ordered Hf0.5Zr0.5O2 in Pc, No. 7, Ga–H defect pair (Ga_Hf–H_i), polar orthorhombic phase, Hf and Zr in alternate (001) planes, charge -1, spin 1/2, about C1 symmetry, nucleus: Hf with 7 O at 2.05 to 2.25 Å, 3.39 Å from the atom with the most spin
functional: HSE06
remark: this charge is never the stable one; the isotropic part lacks core polarization
isotropic hyperfine coupling constant of ¹⁷⁷Hf: 2.87 MHz
¹⁷⁷Hf dipolar HFC A_dip (A∥ = A_iso + 2A_dip): 0.41 MHz

monoclinic hafnium oxide in P21/c, No. 14, Sc–W defect pair (Sc_Hf–W_Hf), charge +2, spin 1/2, about C1 symmetry, nucleus: Hf with 7 O at 2.04 to 2.25 Å, 2.25 Å from the atom with the most spin
functional: r2SCAN on HSE06 geometries
remark: the isotropic part lacks core polarization
isotropic hyperfine coupling constant of ¹⁷⁷Hf: -13.1 MHz
¹⁷⁷Hf dipolar HFC A_dip (A∥ = A_iso + 2A_dip): -0.50 MHz

corundum (alumina), Hf–H defect pair (Hf_Al–H_i), charge +1, spin 1/2, about C1 symmetry, nucleus: Hf with 1 H at 1.92 Å and 6 O at 1.99 to 2.11 Å, part of the defect, 1.92 Å from the atom with the most spin
functional: r2SCAN on HSE06 geometries
remark: this charge is never the stable one; the isotropic part lacks core polarization
isotropic hyperfine coupling constant of ¹⁷⁷Hf: 49.5 MHz
¹⁷⁷Hf dipolar HFC A_dip (A∥ = A_iso + 2A_dip): 14.9 MHz

HfSiO4 in I41/amd, Bi on Hf's site, charge 0, spin 1/2, about D2d symmetry, nucleus: Hf with 8 O at 2.09 to 2.26 Å, 6.6 Å from the atom with the most spin, mean of 4 alike
functional: r2SCAN on HSE06 geometries
remark: the isotropic part lacks core polarization
isotropic hyperfine coupling constant of ¹⁷⁷Hf: 4.31 MHz
¹⁷⁷Hf dipolar HFC A_dip (A∥ = A_iso + 2A_dip): 0.38 MHz

beta-Si3N4 in P63/m, C on Si's site next to Hf on Si's site, charge +1, spin 1/2, about C1 symmetry, nucleus: Hf with 5 N at 1.99 to 2.78 Å, part of the defect, 3.22 Å from the atom with the most spin
functional: HSE06
remark: the isotropic part lacks core polarization
isotropic hyperfine coupling constant of ¹⁷⁷Hf: -6.19 MHz
¹⁷⁷Hf dipolar HFC A_dip (A∥ = A_iso + 2A_dip): -0.41 MHz